Simulation summary

Al on Hf's site next to interstitial H in monoclinic HfO2 (P21/c) (net spin 1 μB at charge -1 and 0 μB at charge -2, in a metastable form at charge -1) was studied in DFT-HSE06 (remark: one charge is never the lowest (negative U); it has rearranged away from the named sites; one vibration describes it poorly; such barriers missed their lab check, and real ones can be far lower), where its classical electron capture barrier at charge -1 from the configuration coordinate diagram equals 0.20 eV and its nonradiative electron capture barrier in the Marcus approximation, charge state -1 before capture equals 0.20 eV.